[PBE+D4] Cs2O6BrCl (space group Cm): electron band mass = 1.03 m_0